Calculated properties

The reaction HfCl4 → HfCl3* + Cl* at a full inhibitor layer of methanethiol (bound by MeSH + OH* → CH3S* + H2O; 3.3 per nm²), less one molecule per cell, on amorphous HfO₂ with 6.7 OH per 100 Å² of surface (slab cell with a surface area of 1.19 nm²) was studied in r2SCAN+rVV10 (remark: one patch of a glass that a learned potential made), where its dTS(Hf–O), reacting atoms equals 2.22 Å, its TS Cl···Hf distance, shorter reacting contact equals 2.67 Å and its longer reacting Cl–Hf bond distance at the saddle point equals 3.31 Å.

The reaction Hf(NMe2)4 → Hf(NMe2)3* + NMe2* (Hf(NMe2)4 = tetrakis(dimethylamido)hafnium) at a full inhibitor layer of (dimethylamino)trimethylsilane (bound by SiMe3(NMe2) + H* → SiC3H9* + C2H7N; 2.8 per nm²) on hydroxylated wurtzite ZnO(0001) (5.6 bridging OH/nm²) (slab cell with a surface area of 1.44 nm²) was studied in r2SCAN+rVV10 (remark: an unconfirmed saddle; the polar slab has an unscreened field), where its dTS(Hf–O), reacting atoms equals 3.02 Å, its dTS(N–Zn), reacting atoms equals 2.95 Å, its dTS(Hf–N), reacting atoms equals 2.14 Å and its dTS(O–Zn), reacting atoms equals 2.36 Å.

Within r2SCAN+rVV10, the reaction [C6H15O3Si]* + HfCp2Me2 → Me* + [C6H15O3Si]Hf(C5H5)2Me* (HfCp2Me2 = bis(cyclopentadienyl)dimethylhafnium) at a full inhibitor layer of trimethoxy(propyl)silane (bound by Si(nPr)(OMe)3 → SiC6H15O3* + ½ H2; 1.9 per nm²) on bare (0001) face of ruthenium (slab cell with a surface area of 1.57 nm²) (remark: an unconfirmed saddle) is found to have a dTS(Hf–O), reacting atoms of 2.46 Å, a dTS(Hf–C), reacting atoms of 2.62 Å and a dTS(C–Ru), reacting atoms of 2.29 Å.

Within r2SCAN+rVV10, the reaction [C4H7O2]* + Hf(NMe2)4 → NMe2* + [C4H7O2]Hf(NMe2)3* (Hf(NMe2)4 = tetrakis(dimethylamido)hafnium) at a full inhibitor layer of butanoic acid (bound by nPrCOOH → C4H7O2* + ½ H2; 6.1 per nm²), less one molecule per cell, on bare (111) face of copper (slab cell with a surface area of 1.48 nm²) is found to have a dTS(Hf–O), reacting atoms of 2.11 Å, a dTS(Hf–N), reacting atoms of 2.98 Å and a dTS(N–Cu), reacting atoms of 2.05 Å.